Q: What does HSE06 give for KMgSbBr6 (P312)?
A: The mean atomic volume is 35.7 Å^3/atom.

Q: What does rVV10 give for a 2D slab of monoclinic V₂Sn₃S₁₀ (#12) (2L) (remark: doubtful: the gap is so narrow that the bands may be crossed or inverted)?
A: The theoretical bandgap energy is 0.09 eV.